Computed values

With GGA-PBEsol, we obtain for a neutral calcium vacancy (V$_{Ca}$) (site 2 of 2) in calcium manganese tin selenide Ca$_2$MnSnSe$_4$ (P2/m) (calculated in a cell of 32 atoms) a computed maximum bandgap in the neighbourhood of the Fermi energy of 0.502 eV and a computed gap between the highest occupied and lowest unoccupied levels of 0.000 eV.
Calculations on a (110)-oriented surface of ScIrCoSn intermetallic (F-43m) (film 4.4 angstroms in thickness) with GGA-PBEsol yield a WF of 3.86 eV.
With MS1, we obtain for Co$_2$CuAl$_3$ intermetallic (P4/mmm) (remark: doubtful: it includes the strain energy of another functional's geometry) a formation energy of -0.54 eV atom⁻¹.
Calculations on ZrSn$_2$S$_5$Se (Cm) with DFT-LDA (remark: doubtful: it includes the strain energy of another functional's geometry) yield a formation energy of -0.81 eV atom⁻¹.
Calculations on L12 VPd$_3$ with HSE (remark: doubtful: the cells may be in different spin or electronic states, so their differences needn't come from the stated change) yield a density of states within about 0.4 eV of the Fermi energy of 0.767 states/eV per atom and a spin polarisation in the vicinity of the Fermi level of 35.80 %.
Calculations on a neutral molybdenum vacancy (V$_{Mo}$) (15-fold site) in Mo$_4$Fe$_3$ intermetallic (Cmmm) (calculated in a cell of 42 atoms) with GGA-PBEsol (remark: doubtful) yield an average outward displacement of the defect's nearest neighbors of -0.016 Å and a largest atomic shift in the host crystal of 0.082 Å.
With DFT-LDA, we obtain for a (010)-oriented surface of yttrium nickel silicide Y$_3$Ni$_2$Si$_2$ (Immm) (film 10.1 angstroms in thickness) a WF of 3.82 eV.
Calculations on a (001)-oriented surface of LaRuSn intermetallic (C2/m) (film 14.9 angstroms in thickness) with HSE (remark: doubtful: it includes the strain energy of another functional's geometry) yield a surface energy γ of 0.80 J/m².
With r²SCAN+D3(BJ)-ATM+SOC, we obtain for a zinc substitutional on indium (Zn$_{In}$) in Rh$_2$PtIn intermetallic (P4/mmm) (1 of 8 replaced) a density of states within about 0.4 eV of the Fermi energy of 0.835 states/eV per atom.
Calculations on CoPTe (Pca21) with HSE yield a computed band gap E$_g$ of 1.02 eV.
Calculations on Ta substituting for Nb (site 2 of 3) in Nb5Ir7 (Pmm2) (20% Ta) with GGA-PBEsol yield a density of states within about 0.4 eV of the Fermi energy of 0.781 states/eV per atom.
Calculations on a (100)-oriented surface of hafnium silver germanide HfAgGe$_2$ (P4/nmm) (film 5.8 angstroms in thickness) with HSE (remark: doubtful: it includes the strain energy of another functional's geometry) yield a surface energy γ of 1.58 J/m².
Calculations on a (010)-oriented surface of vanadium niobium oxide VNbO$_4$ (C2/c) (film 10.0 angstroms in thickness) with GGA-PBEsol yield a WF of 5.33 eV.
With r²SCAN+D3(BJ)-ATM, we obtain for a neutral magnesium antisite on the scandium site (Mg$_{Sc}$) in MgSc$_2$Al$_9$ intermetallic (P4/mmm) (calculated in a cell of 48 atoms) a density of states within about 0.4 eV of the Fermi energy of 0.340 states/eV per atom.
Calculations on CrMoPt$_2$Ni$_{12}$ intermetallic (Cmmm) with r²SCAN yield a formation energy of 0.00 eV atom⁻¹.
With r²SCAN, we obtain for Ga6P4AsSb (Pm) a cell parameter a of 6.862 Å, a cell length b of 3.960 Å and a cell parameter along the c axis of 9.711 Å.
With r²SCAN, we obtain for the titanium aluminum nitride Ti$_5$Al$_2$N$_3$ (R-3m) a cell parameter a of 2.978 Å and a cell parameter along the c axis of 48.19 Å.
Calculations on a neutral gallium vacancy (V$_{Ga}$) (site 1 of 7) in Ga$_7$P$_3$AsSb$_3$ (Cm) (42-atom supercell, referenced to the pure elements) with r²SCAN (remark: doubtful) yield an E$_{form}$ of 1.88 eV.
With GGA-PBEsol, we obtain for a (100)-oriented surface of calcium rhodium gallium silicide CaRh$_2$GaSi (I4mm) (film 4.1 angstroms in thickness) a WF of 4.16 eV.
With r²SCAN, we obtain for FeCo$_3$Ni$_3$ intermetallic (P6$_3$/m) a density of states within about 0.4 eV of the Fermi energy of 0.666 states/eV per atom, a spin polarisation in the vicinity of the Fermi level of -58.04 % and a max. atomic spin moment m$_s$ of 2.993 μ_B.
Calculations on a slab model of the (11-20) surface of MgYPt$_4$Al$_2$ intermetallic (~9 Å thick, indexed on the ordered crystal's axes, outermost Mg replaced by Cd) with GGA-PBEsol yield a WF of 4.50 eV.
Calculations on a chlorine substitutional on sulfur (Cl$_{S}$) (site 1 of 5) in tin platinum sulfide Sn$_3$Pt$_2$S$_{10}$ (C2/m) (1 of 30 replaced) with r²SCAN+rVV10 yield a substitutional energy of 0.12 eV.
Calculations on a gold substitutional on rhodium (Au$_{Rh}$) in ordered RhGa$_{0.25}$Al$_{0.75}$ (P4/mmm) (1 of 16 replaced) with vdW-DF-C09 (remark: doubtful: it includes the strain energy of another functional's geometry) yield a substitutional energy of 2.09 eV.
With r²SCAN, we obtain for a neutral oxygen vacancy (V$_{O}$) (next to 3 Cd and 1 Cu) in copper cadmium indium oxide CuCd$_6$InO$_8$ (P-42m) (calculated in a cell of 32 atoms) (remark: doubtful: it relaxed to a cell whose proportions differ from the given one's by over 8%) a density of states within about 0.4 eV of the Fermi energy of 0.118 states/eV per atom, a spin polarisation in the vicinity of the Fermi level of -31.60 %, a net spin magnetic moment per cell of 0.635 μ_B and a max. atomic spin moment m$_s$ of 0.487 μ_B.